Calculated properties

amorphous Si95Al5 oxynitride with 50% N by r2SCAN with HSE06's shift (remark: a learned potential made the glass) => computed optical band gap (Tauc) 5.062 eV, real part of the refractive index at 633 nm 1.773
amorphous IGO (In:Ga = 67:33) by r2SCAN with HSE06's shift (remark: a learned potential made the glass) => real part of the refractive index at 633 nm 2.074
amorphous HfAlON (26.4 at.% Hf, 14.2 at.% Al, 29.7 at.% O and 29.7 at.% N) by r2SCAN+rVV10 (remark: a learned potential made the glass) => harmonic specific heat at 500 K 0.363 J/g·K, harmonic specific heat at 600 K 0.377 J/g·K
amorphous AlCaON (37 at.% Al, 9.3 at.% Ca, 31.7 at.% O and 22 at.% N) by r2SCAN+rVV10 (remark: a learned potential made the glass) => average Born effective charge of Al 2.55 e, average Born effective charge of Ca 2.39 e, average Born effective charge of N -2.35 e, average Born effective charge of O -2.05 e
amorphous Nb-Ti-O (cation ratio Nb:Ti = 79:21) by r2SCAN+rVV10 (remark: a learned potential made the glass) => mass density 4.304 g cm⁻³, Young modulus 74.728 GPa, mean cation coordination number 5.626, mean bond distance 1.956 Å, per-atom formation energy -2.918 eV/atom
amorphous SiZrON (30.6 at.% Si, 5.8 at.% Zr, 45.2 at.% O and 18.4 at.% N) by r2SCAN+rVV10 (remark: a learned potential made the glass; this method failed its lab check; its conductivities tend to be low) => thermal conductivity at 300 K from Allen-Feldman theory 0.886 W/(m·K), thermal diffusivity α at 300 K 0.465 mm²/s
amorphous Hf-Ti-La-O (cation ratio Hf:Ti:La = 76:13:11) by r2SCAN+rVV10 (remark: a learned potential made the glass; this method failed its lab check; its conductivities tend to be low) => κAF at 600 K 0.989 W/(m·K)
amorphous LaAlO3, F interstitial (F_i), site-averaged, EF − E_VBM = 0, F2 molecules as the reservoir by HSE06 (remark: this method failed its lab check; a learned potential made the glass) => formation energy E^f[X^q] at q = -1 -0.93 eV